Computed values

Compound & Space group & Functional & Theoretical energy by which the lowest direct gap exceeds the band gap with the DD-RSH-CAM functional [eV] \\
\hline
InAgSiTe4 & #82 & DD-RSH-CAM with spin-orbit coupling & 0.00 \\